Calculated properties

Formula & Space group & Case & Functional & Calculated bandgap [eV] \\
\hline
Na$_2$BrF & P4/mmm, No. 123 & (1 1 0) facet, t$_{film}$ = 8.4 Å & HSE06@PBE & 6.04 \\
ZnHgSTe & P3m1 & - & HSE06 & 0.51 \\
AgReO$_4$ scheelite & - & - & BLYP & 2.42 \\
Li3AlGa2S6 & C2 & sheet, 2 layers & HSE06@PBE & 3.31 \\